Computed values

| crystal | symmetry | system | functional | remark | result |
|---|---|---|---|---|---|
| rutile F2Mg | No. 136 | nickel in an interstitial position (Ni_i), each chemical potential set to the energy per atom of the pure element | HSE06 | a lower state may be missing; a hybrid suits this metal reservoir poorly; not checked against measurements | formation energy for EF in the middle of the band gap 2.32 eV; favoured charge state with the Fermi energy at the middle of the band gap 2 e; formation energy at the VBM for charge state +2 -7.14 eV; formation energy at the VBM for charge state +1 -2.05 eV; formation energy at the VBM for charge state 0 5.55 eV; formation energy at the VBM for charge state -1 14.38 eV |
| clean (001)-oriented monoclinic HfO2 surface | - | O atom (in C6H15O3Si; bonded to C and Si) of reacted Si(OEt)4 (split into C6H15O3Si (on Hf and O) and C2H5O (on Hf)), coverage 0.95 × 10¹⁴ cm⁻² | HSE06 ΔSCF on r²SCAN+rVV10 geometries | its lab check passed, but had no case like this; the surface is metastable, as it has a lower form; other products may be lower | binding energy Eb of the oxygen 1s level with respect to the vacuum level of the surface without adsorbates (calibrated to one measured line) 538.64 eV; ΔBE(O 1s) vs. the substrate peak 2.60 eV |
| bare wurtzite ZnO(10-10) | - | C atom (in C2H6In; bonded to 3 H and In; one of 2 alike) of the adsorbed product of the step InMe3 → InMe2* + Me*, coverage 0.75 per nm² | r²SCAN on r²SCAN+rVV10 geometries | the product may have lower forms | Bader charge on C in the ground state -0.36 e; q_Bader(C) with the core hole (hole charge included) -1.19 e; Bader electron gain ΔN of the adsorbate in response to core ionization (overestimates the transferred charge) 0.18; range of initial-state C 1s core-level shifts among like atoms (max − min) 0.22 eV |
| Zn2SiO4 in the amorphous state | - | reaction Zn-O + CH3OH → Zn-OCH3 + H-O of one molecule with one Zn-O bond, at one representative 1.97 Å Zn–O bond, attacked Zn coordinated by 4 O, leaving O by 1 Si and 2 Zn at 117° and 130° to that bond | transition-state theory on r²SCAN+rVV10 | not checked against measurements; a learned potential made the glass; other bonds change too; the search is unsure in glasses with a metal; rough, as the saddle's unstable mode wasn't resolved; leaves out any barrier to the bond's final parting; no tunnelling or back reaction | base-10 logarithm of the unimolecular rate constant in s⁻¹ for reaction of the pre-reactive complex at 400 °C 1.0; base-10 logarithm of the unimolecular rate constant in s⁻¹ for reaction of the pre-reactive complex at 900 °C 6.0 |
| CHOH adsorbed on Ir(111) precovered with 2.9 CH2CHCH2 per nm² | - | 1.03 nm² cell | rev-vdW-DF2 | this method missed its lab check on clean surfaces | formation energy relative to CH4(g), H2O(g) and H2(g) 1.19 eV; E_ads − E_ads(clean surface), positive if weaker 0.26 eV |
| cubic O3Y2 | - | nickel-for-yttrium substitution (Ni_Y), charge -2, spin 1/2, on the Y site with 6 O at a mean 2.28 Å, about C1 symmetry, nucleus: Ni with 3 O at 2.01 to 2.06 Å, part of the defect and with the most spin | HSE06 | not checked against measurements | nickel-61 quadrupolar coupling constant CQ 34.3 MHz; η_EFG 0.74 |
| gaseous SnMe2F2 | - | name: difluorodimethyltin | G0W0@ωB97X-D3(BJ)//ωB97X-D3(BJ) | not checked against measurements | electron binding energy of occupied level 2, numbered downward from the highest with degenerate levels taken together 12.8 eV; electron binding energy of occupied level 3, numbered downward from the highest with degenerate levels taken together 13.8 eV; electron binding energy of occupied level 4, numbered downward from the highest with degenerate levels taken together 14.3 eV; electron binding energy of occupied level 5, numbered downward from the highest with degenerate levels taken together 14.5 eV; electron binding energy of occupied level 6, numbered downward from the highest with degenerate levels taken together 15.2 eV; electron binding energy of occupied level 7, numbered downward from the highest with degenerate levels taken together 15.5 eV |
| the first transition state in the aqueous cleavage of the Hf-O bond of Hf(OSiH3)2(OH)-OSiH3 (a cluster model of a silicate of Hf) by F⁻ | - | 3 further explicit waters, etchant at 1 mol/L, a path on which the metal first binds the new group; at this point: Hf-F forms | ωB97M-V/SMD//B3LYP-D4 | - | Hf-O WBO (bond to leaving group) 0.73; IAO charge on the central Hf atom 1.67 e; partial charge on the leaving oxygen from intrinsic atomic orbital analysis -0.96 e; Wiberg bond order of the Hf–F bond being formed 0.14 |